{"compound": "orthorhombic K2TiOF4", "space_group": "Pnma, orthorhombic", "method": "r²SCAN+rVV10", "volume [Å3/atom]": 14.4}
{"compound": "orthorhombic lead scandium selenide (PbSc2Se4)", "space_group": "Pnma, orthorhombic", "method": "r²SCAN+rVV10", "ρ [g/cc]": 5.97, "decomposition energy (negative if stable) [meV atom⁻¹]": 5, "cohesive energy per atom [eV per atom]": 4.79, "expt.": "PbSc2Se4 (orthorhombic): density = 5.9808 g/cm³ (calculated from X-ray cell)"}
{"compound": "rhombohedral copper zirconium chloride (Cu2ZrCl6)", "space_group": "R-3, rhombohedral", "method": "r²SCAN+rVV10", "formation enthalpy [eV per atom]": -1.47}
{"compound": "orthorhombic intermetallic LaCd2", "space_group": "Imma, orthorhombic", "method": "r²SCAN", "magnetic moment [Bohr magnetons per atom]": 0.00}